First-principles data

one Ga atom on unsupported monolayer 1H-MoS₂ with a 21.8° tilt boundary of pentagon-heptagon pairs, Mo-Mo bonded, adsorbed state, relaxed by r2SCAN+rVV10 (remark: this method missed its lab check) => d⊥ from the sheet mid-plane 2.85 Å
clean GaN(000-1)-2×2 with Ga adatoms, reaction SiH4(g) → SiH3* + H* (dissociative adsorption; SiH3 goes to the Ga adatom and H to the N rest atom) at an adatom and the nearest rest atom (bare Ga and bare N), 1.05 nm² cell by HSE06-D3(BJ)//r2SCAN+rVV10 (remark: r2SCAN+rVV10 missed its lab check on barriers; a lower path may exist) => activation energy from the adsorbed state 0.11 eV, ΔE‡ measured from the infinitely separated reactants -0.45 eV, reverse barrier 2.86 eV, ΔE‡_overall, largest rise from any state to a subsequent one 0.11 eV